Computed values

HgCd2ZnSb4 [I212121] / DFT-HSE06 / energy of formation: -0.01 eV per atom
Zr2Ru4SnGe [P4/mmm, #123] / DFT-HSE06 / calculated least direct gap: 0.56 eV